Calculated properties

* wurtzite AlN [P63mc], Be on Al's site next to Mg on Al's site, charge 0, spin 1, about C1 symmetry, nucleus: N with 3 Al at 1.88 to 1.89 Å, with the most spin: DD-PBE0 on HSE06 geometries a<sub>iso</sub>(¹⁴N) 10.5 MHz, dipolar hyperfine coupling T of ¹⁴N (A∥ = A<sub>iso</sub> + 2T) 17.7 MHz, ¹⁴N nuclear quadrupole coupling constant 5.76 MHz, N↑ − N↓ in the atom's Voronoi cell 0.765 electrons